{"compound": "gas-phase reaction Al(SH)3 → Al(SH)2 + SH", "method": "PBE0-D3(BJ)", "Al-S bond distance to the departing ligand in the reactant complex [Å]": 2.176, "summed Wiberg-Mayer bond order to the departing ligand": 1.03, "compliance-based force constant of the bond that breaks [N/m]": 225, "Σq_Bader over the atoms of the leaving ligand, reactant state [e]": -0.76, "electronic dissociation energy to unrelaxed fragments [kJ mol⁻¹]": 388}